## hexagonal CuS₂ (space group P6₃/mmc)
PET-OMat-S (machine-learned potential) results
remark: doubtful: it includes the strain energy of another functional's geometry
formation energy: 0.15 eV/atom

## hexagonal CSi₃Ta₂V₃ (space group P6₃/mcm)
DFT-PBE results
formation energy: -0.45 eV/atom